First-principles data

Compound & Space group & Functional & Remark & Result \\
\hline
Al2O3 & Pna21 & r²SCAN & - & magnetization M 0.00 μ_B/atom \\
Sc3SbTe2 & R-3m & r²SCAN+rVV10 & - & ρ$_{calc}$ 5.60 g cm⁻³; energy above the convex hull of competing phases -1 meV atom⁻¹; cohesive energy 4.72 eV per atom; N(E$_F$) 0.50 per eV per atom \\
CrIrO4 & Cmmm & r²SCAN+U & - & E$_f$ -1.59 eV per atom \\
ZrSb & P213 & r²SCAN & - & magnetization M 0.00 μ_B/atom \\
Ta$_2$Be & I4/mcm & r²SCAN+rVV10 & - & magnetization M 0.00 μ_B/atom \\
HoBiTe$_3$ & R3m & HSE06+D3 & - & volume per atom 31.8 Å³ per atom \\
HfTi$_2$N$_3$(103) surface & Immm & RPBE & - & RPBE adsorption energy of O -0.892 eV \\
Y$_3$Si$_2$ & P4/mbm & DFT-LDA & - & volume per atom 22.4 Å³ per atom \\
In$_7$RhAs$_8$S$_{32}$ & I-4 & r²SCAN+rVV10 & the magnetic order is undecided & largest atomic magnetic moment 0.87 μ_B; μ$_{0M}$ 0.02 T; energy of the lowest non-ferromagnetic order relative to the ferromagnetic state 0.0 meV per magnetic atom \\
Nd$_6$Ge$_3$Se$_{14}$ & P3 & r²SCAN+rVV10 & - & modulus of rigidity 30 GPa; modulus of elasticity 78 GPa \\
NaAlP2S6 & Fdd2 & HSE & - & computed electronic band gap 3.72 eV \\
PbFCl-type BaBrF & - & r²SCAN & - & modulus of rigidity 19 GPa; modulus of elasticity 50 GPa \\